{"formula": "wurtzite AlN alloyed with Sr and Zr at 12.5% and 12.5% of the cation sites, respectively", "case": "fully relaxed, single Al36Sr6Zr6N48 SQS", "xc": "LDA", "κ_⊥ (static, perpendicular to c, fixed strain)": 10.85, "static dielectric constant along c at fixed strain": 12.79}
{"formula": "wurtzite AlN alloyed with Ca and Ti at 8.33% and 8.33% of the cation sites, respectively", "case": "(0001) film, in-plane biaxial strain +3%, a single quasi-random Al40Ca4Ti4N48 configuration", "xc": "r²SCAN", "remark": "not checked against measurements", "κ_⊥ (static, perpendicular to c, fixed strain)": 9.70, "static dielectric constant along c at fixed strain": 12.28}
{"formula": "wurtzite AlN alloyed with Ca and Ti at 16.7% and 16.7% of the cation sites, respectively", "case": "fully relaxed, single Al32Ca8Ti8N48 SQS", "xc": "r²SCAN", "κ_⊥ (static, perpendicular to c, fixed strain)": 10.20, "static dielectric constant along c at fixed strain": 12.95}
{"formula": "wurtzite GaN with Mg on 18.8% of the cation sites and compensating vacancies on 6.25% of the N sites", "case": "stress-free, one quasi-random Ga39Mg9N45 cell", "xc": "GGA-PBEsol", "remark": "not checked against measurements", "κ_⊥ (static, perpendicular to c, fixed strain)": 10.57, "static dielectric constant along c at fixed strain": 11.67}
{"formula": "wurtzite-type AlN with lutetium substituted on 33.3% of the cation sites", "case": "fully relaxed, single Al32Lu16N48 SQS", "xc": "r²SCAN", "κ_⊥ (static, perpendicular to c, fixed strain)": 9.31, "static dielectric constant along c at fixed strain": 12.15}
{"formula": "wurtzite-type Al0.67Sc0.33N with gallium substituted on 16.7% of the cation sites", "case": "(0001) film, in-plane biaxial strain -3%, a single quasi-random Al24Sc16Ga8N48 configuration", "xc": "LDA", "remark": "not checked against measurements", "κ_⊥ (static, perpendicular to c, fixed strain)": 9.85, "static dielectric constant along c at fixed strain": 11.71}
{"formula": "wurtzite AlN alloyed with Ga and Gd at 12.5% and 12.5% of the cation sites, respectively", "case": "fully relaxed, single Al36Ga6Gd6N48 SQS", "xc": "r²SCAN", "κ_⊥ (static, perpendicular to c, fixed strain)": 9.31, "static dielectric constant along c at fixed strain": 10.97}
{"formula": "wurtzite GaN with Sr on 8.33% of the cation sites and Ge on 8.33% of the cation sites", "case": "stress-free, one quasi-random Ga40Sr4Ge4N48 cell", "xc": "GGA-PBEsol", "remark": "not checked against measurements", "κ_⊥ (static, perpendicular to c, fixed strain)": 11.13, "static dielectric constant along c at fixed strain": 13.04}